DFT results

DFT (r2SCAN) predicts that Ba7LaMnNb15O48 (space group #1) has a G of 51 GPa and an E of 132 GPa. DFT (r2SCAN) gives K3O4Sb (space group #13) a G of 21 GPa and an E of 57 GPa. DFT (r2SCAN) gives face-centered cubic nickel a G of 108 GPa and an E of 279 GPa. As measured, it has a shear modulus of 76 GPa (electroformed) and a Young's modulus of 207 GPa. DFT (r2SCAN) gives O5SrTlV (space group #15) a G of 27.5 GPa and an E of 74.3 GPa. r²SCAN+rVV10 gives Cu2SeSnTe3Zn (space group #8) a G of 24 GPa and an E of 64 GPa. DFT (r2SCAN) gives MoN2Zr (space group #62) a G of 188 GPa and an E of 466 GPa. DFT (r2SCAN) predicts that Bi2La3Pd15 (space group #194) has a G of 40 GPa and an E of 108 GPa. DFT (r2SCAN) predicts that Bi3Sr (space group #221) has a G of 13 GPa and an E of 35 GPa. DFT (r2SCAN) gives AcAl4 (space group P-6m2) a G of 48 GPa and an E of 115 GPa. DFT (r2SCAN) gives C4NNbTaTi3 (space group #8) a G of 211 GPa and an E of 510 GPa. DFT (r2SCAN) predicts that C13Ta15 (space group #166) has a G of 200 GPa and an E of 496 GPa. r²SCAN+rVV10 gives CaO2Y2 (space group #139) a G of 25 GPa and an E of 64 GPa. DFT (r2SCAN) predicts that BaCaF2H4Sr (space group #107) has a G of 26 GPa and an E of 65 GPa. DFT (r2SCAN) predicts that As2CsNZr2 (space group #139) has a G of 28 GPa and an E of 73 GPa. DFT (r2SCAN) predicts that Mo4N15Ti12 (space group #139) has a G of 187 GPa and an E of 466 GPa. DFT (r2SCAN) predicts that PtRu2 (space group #166) has a G of 132 GPa and an E of 347 GPa. r²SCAN+rVV10 gives CdSiAs2 (space group P-4m2) a G of 30 GPa and an E of 79 GPa. DFT (r2SCAN) gives As2OSn3 (space group #8) a G of 21 GPa and an E of 54 GPa. DFT (r2SCAN) predicts that Te4Zr3 (space group #176) has a G of 30 GPa and an E of 74 GPa. r²SCAN+U predicts that MnO6Pb2 (space group #136) has a G of 65 GPa and an E of 174 GPa. r²SCAN+rVV10 gives Nd4Te3Tl (space group #139) a G of 33 GPa and an E of 83 GPa. r²SCAN+rVV10 gives B5CK (space group #144) a G of 132 GPa and an E of 310 GPa. r²SCAN+rVV10 predicts that PbSnSr2Te4 (space group #166) has a G of 24 GPa and an E of 59 GPa. DFT (r2SCAN) predicts that Cu5Ga2Zn (space group #25) has a G of 52 GPa and an E of 139 GPa.